crystal & symmetry & case & theory & result \\
\hline
Ca3In2O6 & I4/mmm & - & r2SCAN+rVV10 & harmonic average of the effective mass of holes over crystal directions 0.908 m_0; median optical transition energy 7.834 eV \\
HfGeO4 & P-4m2 & - & MS2 & electron effective mass m* 0.26 m_0 \\
tetragonal CHN & - & at p = 1 GPa & HSE06+D3 & theoretical Eg (direct) 8.466 eV \\
Pt2Zn & Fd-3m, #227 & - & HSE & heat of formation -0.10 eV atom⁻¹ \\
NaIBr6 & P-1, #2 & - & r²SCAN & heat of formation -0.64 eV atom⁻¹ \\
InYAl & P-62m, #189 & - & GGA-PBEsol & mean density of states in a window of roughly ±0.2 eV centred on EF 0.665 states/eV per atom \\
NaCaTlGe & F-43m, #216 & - & rev-vdW-DF2 & lowest zone-centre optic mode frequency (negative when imaginary) 50.07 cm^-1 \\
Ti4NbW3Cu4 & Fmm2, #42 & - & MACE-MPA-0 (machine-learned potential) & V/N 15.1 Å³ per atom \\